Simulation summary

Task: estimate the HSE06 hybrid DFT result for a scandium substitutional on hafnium neighboring an interstitial copper atom in m-HfO₂ (charge -1, spin 1/2, about C1 symmetry, nucleus: Hf with 7 O at 2.08 to 2.26 Å and 1 Cu at 2.68 Å, 2.68 Å from the atom with the most spin) (remark: hardly checked against measurements for such a metal; this charge is never the stable one; the orbital term is left out, and may be large; the isotropic part lacks core polarization).
Answer: isotropic component of the ¹⁷⁷Hf hyperfine tensor -2.99 MHz and ¹⁷⁷Hf dipolar HFC A_dip (A∥ = A_iso + 2A_dip) 3.70 MHz

Q: What does DD-PBE0 on HSE06 geometries give for N on O's site next to Sr on Hf's site in HfZrO4 (Pc) (polar orthorhombic phase, Hf and Zr in alternate (001) planes, charge 0, spin 1/2, on the O site with 2 Hf and 1 Zr at a mean 2.11 Å, about C1 symmetry, nucleus: Hf with 7 O at 2.03 to 2.37 Å, 3.0 Å from the atom with the most spin) (remark: the isotropic part lacks core polarization)?
A: The isotropic component of the ¹⁷⁷Hf hyperfine tensor is 10.4 MHz and the ¹⁷⁷Hf dipolar HFC A_dip (A∥ = A_iso + 2A_dip) is 1.66 MHz.